r2SCAN+rVV10 predicts that H2O adsorbed on a full inhibitor layer of HCOOH (bound by HCOOH + OH* → CHO2* + H2O; 4.1 per nm²) on amorphous SiO2 surface bearing 4.1 OH groups per nm² (1.45 nm² cell) (remark: one patch of a glass that a learned potential made; the reference surface relaxed to a lower form; the slab has a lower form) has an adsorption-induced dipole moment per cell, positive if its positive end points away from the surface of 0.08 e Å, a zero-point energy (ZPE) contribution to the adsorption energy of 0.08 eV and an entropy change on adsorption (harmonic approximation, 250 °C, 1 bar) of -123 J/(mol K).
r2SCAN+rVV10 predicts that trichloro(cyclopentadienyl)hafnium adsorbed on amorphous Si3N4 film surface with NH2 and NH site densities of 4.3 and 4.3 nm⁻², respectively (1.16 nm² cell) (remark: one patch of a glass that a learned potential made; the slab has a lower form) has an adsorption-induced dipole moment per cell, positive if its positive end points away from the surface of -0.62 e Å, a zero-point energy (ZPE) contribution to the adsorption energy of 0.10 eV and an entropy change on adsorption (harmonic approximation, 250 °C, 1 bar) of -227 J/(mol K).